Calculated properties

| Formula | Space group | Case | Theory | Remark | Result |
|---|---|---|---|---|---|
| InGaZnO4 in a low-density amorphous state at 5.24 g/cm³ | - | O atom (bonded to 1 In, 1 Ga and 1 Zn; 2.47 Å from the defect) at interstitial H (charge +1; as a hydroxyl; nearest metals Ga at 2.3 Å, Zn at 2.6 Å, In at 2.6 Å, Zn at 3.1 Å and Zn at 3.4 Å) | r2SCAN | such values missed their lab check; a learned potential made the glass | quadrupole coupling C_Q of ¹⁷O 4.72 MHz; field-gradient asymmetry η 0.29 |
| otherwise H-passivated Si(001)-(2×1) surface | - | band of the rock of SiH3 bonded to Ge (2 modes per cell) at the reacting site after the step SiH3CH3(g) → SiH3* + CH3* (at the two atoms of one dimer (bare Ge and bare Ge)), cell covering 2.4 square nanometres | PBEsol | not checked against measurements; the product may have lower forms; rough, from few k-points | infrared intensity (per cell, summed over both in-plane directions) 29 km/mol |
| bare Mo(110) | - | reaction MoO2Cl2 → MoO2Cl* + Cl* at a full inhibitor layer of ethanol (bound by EtOH → C2H5O* + ½ H2; 5.9 per nm²), less one molecule per cell,, 1.54 nm² cell | r²SCAN+rVV10 | not checked against measurements; the reference layer relaxed to a lower form | reaction energy (from the separated reactants to the adsorbed products) -4.56 eV |
| gas-phase oxidative addition Ru(chd)(CO)2 + H2 → RuH2(chd)(CO)2 | - | chd: 1,3-cyclohexadiene | PBE0-D3(BJ)//ωB97X-D3(BJ) | the same calculation in ωB97M-V missed its lab check on activation energies; a lower saddle may exist | transition-state enthalpy at 298 K (relative to the separated reactants, singlet path, step 2 of 2) -47.0 kJ/mol |
| Si-Si bond scission by HF2⁻(aq) at the SiH2-SiH2 unit of cyclo-SiH2(SiH2)4 (a molecular model of a-Si) | - | 3 added explicit waters, c(etchant) = 1 mol/L, along the associative path | PBE0-D3(BJ)/SMD//B3LYP-D4 | this method missed its lab check; no saddle was found, so a constrained structure stands in for it; in ωB97M-V/SMD it lies below a neighboring minimum, so is no barrier from that side | Gibbs energy of the second transition state relative to the separated reactants (Si-Si breaks, 25 °C) 89.5 kJ/mol |
| Al substituting for Cu at the (211) twin boundary in θ-CuAl2 | - | one antisite atom per 0.74 nm², at an Cu site 3.1 Å from the boundary plane | r2SCAN | not checked against measurements | segregation energy from a substitutional site in bulk CuAl2 (negative if bound) 0.30 eV |
| alpha-Al2O3 | R-3c | N on O's site next to a vacancy of Al, in its lowest form at each charge | DD-r²SCAN | not checked against measurements | relaxation volume (charge -3, Fermi level at the valence band top) 8.7 Å³; relaxation volume (charge -3, Fermi level at the conduction band bottom) -15.5 Å³ |
| α-cristobalite SiO2(101) (Si-H coverage 4.9 nm⁻²) | - | reaction BuSH → SBu* + H* (by S-H scission, opening one of the surface's Si-O bonds; BuSH = butanethiol), cell footprint 1.63 nm² | r²SCAN+rVV10 | - | H-O distance at the transition state (a bond that the reaction forms) 1.06 Å; S-Si distance at the transition state (a bond that the reaction forms) 2.36 Å; S-H distance at the transition state (a bond that the reaction breaks) 1.84 Å; O-Si distance at the transition state (a bond that the reaction breaks) 1.87 Å; lower bound on the transition state's imaginary frequency 122 cm-1 |
| amorphous HfO2 with 6.7 OH per nm² | - | reaction O-Hf(NMe2)3* + H2O → O-Hf(NMe2)2(OH)* + HNMe2 (co-reactant's ligand exchange; following O-H* + Hf(NMe2)4 → O-Hf(NMe2)3* + HNMe2; the grafted Hf is bonded to one O and one OH of the surface), 1.19 nm² cell | ωB97M-V//r²SCAN+rVV10 | r2SCAN+rVV10 missed its lab check on barriers; a barrierless path may exist; one patch of a glass that a learned potential made; the barrier may be largely the molecule's release from another site | activation barrier (from the adsorbed state) 0.41 eV; transition-state energy (relative to the separated reactants) -0.47 eV; reverse barrier (from the adsorbed products) 1.07 eV; overall barrier (largest rise from any state to a later one, desorption included) 0.66 eV |
| 3C-SiC | F-43m | Cu on Si's site | r²SCAN with HSE06 band edges | less sure for a partly filled d or f shell; a charge may not be stable; this method missed its lab check | transition level above valence band (-1/-2) 2.20 eV; transition level below conduction band (-1/-2) 0.03 eV |
| V atom occupying the Zr lattice site in an unsupported 1T-ZrS2 monolayer | - | - | dielectric-dependent range-separated hybrid r²SCAN | such values missed their lab check | transition level above valence band (0/-1) 1.21 eV; transition level below conduction band (0/-1) 1.65 eV; transition level relative to the vacuum level (0/-1) -6.29 eV; transition level above valence band (-1/-2) 2.45 eV; transition level below conduction band (-1/-2) 0.41 eV; transition level relative to the vacuum level (-1/-2) -5.05 eV |
| one Cr atom on free-standing monolayer 1H-MoTe2 with one Te vacancy in the upper face | - | - | HSE06+rVV10 on r²SCAN+rVV10 geometries | not checked against measurements; from below, a trap on the path costs more to leave | barrier to pass through the sheet from where it lands (from above) 3.06 eV; barrier to pass through the sheet from where it lands (from below) 1.53 eV |
| clean (0001) facet of Ru | - | TiBr4 adsorbed, 1.01 nm² surface unit cell, gas-phase pressure of 10 Pa | transition-state theory on r²SCAN+rVV10 | the adsorbed molecule has a nearly broken bond | log10 of the equilibrium fractional coverage by the intact molecule, ignoring reactions (250 °C) 0.0 |
| substitutional copper on an tungsten site in a-W50Si20N30 | - | mean of the per-site values | RPBE on r²SCAN geometries | not checked against measurements; a learned potential made the glass; the glass settled further at some sites; sites were chosen for an easy hop of the host's atom | barrier to hop into a neighbouring W vacancy 0.34 eV |
| ZnO (space group P6_3mc) doped with 5.9×10²⁰ cm⁻³ of Zr replacing 1.39% of the Zn atoms | - | periodic neutral impurities, r2SCAN lattice of the undoped host, spin-orbit coupling neglected | TASK on r²SCAN geometries | not checked against measurements | shift on doping of the lowest level into which the valence band edge splits -0.303 eV; spectral weight of the lowest level into which the valence band edge splits 17 %; shift on doping of the second-lowest level into which the valence band edge splits 0.063 eV; spectral weight of the second-lowest level into which the valence band edge splits 75 % |
| B2 ruthenium aluminide | #221 | substitutional Ag impurity at the Al site | r2SCAN | not checked against measurements | isotropic principal value of the elastic dipole (positive if it expands the crystal) 6.0 eV |